Simulation summary

compound	system	method	remark	C_Q(²H) [MHz]	EFG asymmetry parameter η
low-density amorphous structure of InGaZnO4 at 5.53 grams per cubic centimetre	H atom (neighbours Ga at 1.65 Å (which has 3 O), In at 2.07 Å (5 O); nearest O at 2.77 and 2.79 Å) at an O vacancy holding one H (charge +1; as H on metal; the missing O was bonded to 3 In and 1 Ga; nearest metals Ga at 1.9 Å, In at 2.2 Å, In at 2.4 Å, In at 2.6 Å and Zn at 3.3 Å)	HSE06 on r2SCAN geometries	such values missed their lab check, which had only other elements; a learned potential made the glass; includes a lasting rearrangement of the glass	0.065	0.28
amorphous In-Ga oxide (In:Ga = 1:1)	H atom (neighbours Ga at 1.60 Å (which has 3 O), In at 1.94 Å (4 O); nearest O at 2.58 and 2.74 Å) at an O vacancy holding one H (charge +1; as H on metal; the missing O was bonded to 2 In and 1 Ga; nearest metals Ga at 1.7 Å, In at 2.1 Å, In at 2.8 Å, Ga at 3.1 Å and Ga at 3.2 Å)	LAK on r2SCAN geometries	such values missed their lab check, which had only other elements; a learned potential made the glass	0.086	0.22
a-InGaZnO (In:Ga:Zn = 5:1:6)	H atom (neighbours In at 1.80 Å (which has 4 O), Zn at 1.90 Å (4 O); nearest O at 2.42 and 2.49 Å) at an O vacancy holding one H (charge +1; as H on metal; the missing O was bonded to 2 In and 2 Zn; nearest metals Zn at 2.0 Å, In at 2.3 Å, Zn at 2.4 Å, In at 2.5 Å and Zn at 2.9 Å)	LAK on r2SCAN geometries	such values missed their lab check, which had only other elements; a learned potential made the glass	0.047	0.53
a-InGaZnO (In:Ga:Zn = 2:1:1)	H atom (neighbours In at 1.75 Å (which has 5 O), In at 1.88 Å (5 O); nearest O at 2.46 and 2.61 Å) at interstitial H (charge -1; as H on metal; nearest metals In at 1.8 Å, In at 1.9 Å, Ga at 2.8 Å, In at 3.4 Å and Ga at 3.5 Å)	LAK on r2SCAN geometries	such values missed their lab check, which had only other elements; a learned potential made the glass; usually not the lowest form at this charge	0.082	0.24
amorphous In-Ga oxide (In:Ga = 3:1)	H atom (neighbours Ga at 1.61 Å (which has 3 O), In at 1.98 Å (5 O); nearest O at 2.70 and 2.77 Å) at an O vacancy holding two H (charge 0; as two H on metals; the missing O was bonded to 1 In and 2 Ga; nearest metals Ga at 1.8 Å, In at 2.2 Å, Ga at 2.5 Å, Ga at 2.9 Å and Ga at 3.5 Å)	HSE06 on r2SCAN geometries	such values missed their lab check, which had only other elements; a learned potential made the glass	0.073	0.30
a-InGaZnO (In:Ga:Zn = 3:1:1)	H atom (of a hydroxyl; nearest O at 0.979 and 2.14 Å; its O has Ga at 2.04 Å (which has 5 O), In at 2.28 Å (5 O), In at 2.34 Å (6 O)) at interstitial H (charge +1; as a hydroxyl; nearest metals Ga at 2.5 Å, Zn at 2.6 Å, In at 2.7 Å, In at 2.9 Å and In at 3.1 Å)	HSE06 on r2SCAN geometries	such values missed their lab check, which had only other elements; a learned potential made the glass	0.257	0.06
amorphous In2O3	H atom (neighbours In at 1.94 Å (which has 4 O), In at 1.96 Å (5 O); nearest O at 2.64 and 2.67 Å) at an O vacancy holding two H (charge +2; as one H on metal and a hydroxyl; the missing O was bonded to 4 In; nearest metals In at 2.0 Å, In at 2.1 Å, In at 2.7 Å, In at 2.8 Å and In at 3.8 Å)	HSE06 on r2SCAN geometries	such values missed their lab check, which had only other elements; a learned potential made the glass	0.054	0.21
a-InGaZnO (In:Ga:Zn = 1:1:4)	H atom (neighbours Zn at 1.69 Å (which has 3 O), Zn at 1.77 Å (3 O), In at 2.34 Å (4 O); nearest O at 2.73 and 2.75 Å) at an O vacancy holding one H (charge +1; as H on metal; the missing O was bonded to 1 In and 3 Zn; nearest metals Zn at 1.7 Å, Zn at 1.9 Å, In at 2.2 Å, Zn at 2.5 Å and Ga at 3.6 Å)	LAK on r2SCAN geometries	such values missed their lab check, which had only other elements; a learned potential made the glass	-0.041	0.87